Calculated properties

| crystal | system | functional | remark | result |
|---|---|---|---|---|
| CHCHCCH adsorbed on Rh(100) | - | rev-vdW-DF2 | - | q_ads (Bader) -0.53 e; ΔΦ upon adsorption (1 adsorbate per 1.16 nm²) -0.44 eV; highest harmonic vibrational frequency of the adsorbate 2979 1/cm |
| IrCl3* on Zn-precovered Ir(111), 15.5 Zn nm⁻² | slab area 1.03 × 10⁻¹⁴ cm² per cell | rev-vdW-DF2 | it may split as it lands | q_ads (Bader) -1.21 e; change in surface work function after adsorption 1.14 eV; highest harmonic vibrational frequency of the adsorbate 326 1/cm |